formula & space group & method & remark & result \\
\hline
AgCuScAlS$_4$ & #82 & SOGGA11 & - & orientationally averaged effective hole mass (harmonic average) 1.371 mₑ \\
MgCdZn$_2$TeSe$_3$ & #8 & MGGAC & - & orientationally averaged effective hole mass (harmonic average) 0.440 mₑ \\
YSc$_3$Ga$_2$N$_6$ & #10 & WC & - & orientationally averaged effective hole mass (harmonic average) 0.290 mₑ \\
Hg$_2$AlGa$_3$Se$_4$ & #8 & GGA-PBEsol & - & orientationally averaged effective hole mass (harmonic average) 0.393 mₑ; maximum zone-centre phonon frequency ω$_{max}$ of the modelled cell 396.9 cm-1; E$_{mix}$ (ref. HgGa$_2$Se$_2$ and HgAl$_2$Se$_2$, both C2/m) -5.680 meV per atom \\
BaSiS3 & C2/m & GGA-PBEsol & doubtful & orientationally averaged effective hole mass (harmonic average) 1.144 mₑ \\
InAlO$_3$ & #161 & mBJ & - & orientationally averaged effective hole mass (harmonic average) 2.992 mₑ \\
PbCdSTe & R3m & r²SCAN & - & orientationally averaged effective hole mass (harmonic average) 0.521 mₑ; Voigt–Reuss–Hill shear modulus 9.03 GPa; VRH Young's modulus 24.28 GPa; elastic stiffness coefficient c$_{11}$ 62.23 GPa; elastic stiffness coefficient c$_{12}$ 47.62 GPa \\
CsAgAu$_2$Se$_2$ & #12 & r2SCAN+D3(BJ)-ATM & - & orientationally averaged effective hole mass (harmonic average) 0.461 mₑ \\
YAuTe$_2$ & #166 & EV93 & - & orientationally averaged effective hole mass (harmonic average) 0.348 mₑ \\
BaZnOTe & #186 & GGA-PBEsol & - & orientationally averaged effective hole mass (harmonic average) 0.329 mₑ; Voigt–Reuss–Hill shear modulus 23.33 GPa; VRH Young's modulus 60.25 GPa; elastic stiffness coefficient c$_{11}$ 91.44 GPa; elastic stiffness coefficient c$_{12}$ 45.78 GPa \\
Na2CdSiS3Te & Cm & LDA & - & orientationally averaged effective hole mass (harmonic average) 0.970 mₑ \\
Cs$_3$Au$_2$Br & #71 & LAK & - & orientationally averaged effective hole mass (harmonic average) 1.039 mₑ \\
Li$_2$TaNbO$_6$ & #44 & r²SCAN & - & orientationally averaged effective hole mass (harmonic average) 1.644 mₑ \\
Ta$_2$Nb$_2$Co$_4$SiGe$_3$ & #121 & r²SCAN & - & orientationally averaged effective hole mass (harmonic average) 1.130 mₑ; maximum zone-centre phonon frequency ω$_{max}$ of the modelled cell 356.0 cm-1; E$_{mix}$ (ref. TaNbCo$_2$Si$_2$ and TaNbCo$_2$Ge$_2$, both P-4m2) -1.890 meV per atom \\
Cd4SbAsCl2 & I-4 & r²SCAN & doubtful & orientationally averaged effective hole mass (harmonic average) 1.413 mₑ \\
CdInGaSe$_2$Te$_2$ & #5 & AM05 & - & orientationally averaged effective hole mass (harmonic average) 0.242 mₑ \\
RaPbSO$_6$ & #149 & GGA-PBEsol & doubtful & orientationally averaged effective hole mass (harmonic average) 4.832 mₑ \\
RbMg$_4$Sb$_3$ & #123 & optB86b-vdW & - & orientationally averaged effective hole mass (harmonic average) 0.533 mₑ \\
Cd2Zn3S2Se3 & Imm2 & LDA & - & orientationally averaged effective hole mass (harmonic average) 0.227 mₑ \\
SrAl$_2$As$_2$ & #194 & r²SCAN & - & orientationally averaged effective hole mass (harmonic average) 0.186 mₑ \\
SrLiN & I4mm & r²SCAN & - & orientationally averaged effective hole mass (harmonic average) 0.778 mₑ \\
Na$_4$Cu$_2$PSb & #38 & MS1 & doubtful & orientationally averaged effective hole mass (harmonic average) 0.592 mₑ \\
C2A & #69 & GGA-PBEsol & doubtful & orientationally averaged effective hole mass (harmonic average) 1.266 mₑ \\
PbSi6C7 & I-4m2 & r²SCAN & - & orientationally averaged effective hole mass (harmonic average) 0.811 mₑ \\
CaZn$_3$Se$_3$Te & #160 & r2SCAN+D3(BJ)-ATM & - & orientationally averaged effective hole mass (harmonic average) 0.318 mₑ \\
strontium hexafluoroplumbate(IV) & #166 & TASK & doubtful & orientationally averaged effective hole mass (harmonic average) 2.936 mₑ \\
Ba$_4$N$_2$HCl & #166 & optPBE-vdW & - & orientationally averaged effective hole mass (harmonic average) 1.661 mₑ \\
KBaSb & F-43m & r2SCAN+D4 & doubtful & orientationally averaged effective hole mass (harmonic average) 1.177 mₑ \\
CdMg5S5Se & P3m1 & LDA & - & orientationally averaged effective hole mass (harmonic average) 0.652 mₑ \\
Sb2OSSe & C2/m & r2SCAN+D3(BJ)-ATM & - & orientationally averaged effective hole mass (harmonic average) 0.945 mₑ \\
Cu2AlBSe4 & I-4 & r²SCAN & - & orientationally averaged effective hole mass (harmonic average) 0.497 mₑ \\
Cs$_2$Au$_2$Zn$_2$TeSe$_3$ & #8 & r2SCAN+D4 & - & orientationally averaged effective hole mass (harmonic average) 0.672 mₑ; E$_{mix}$ (ref. CsAuZnSe$_2$ and CsAuZnTe$_2$, both Cmme) 4.916 meV per atom \\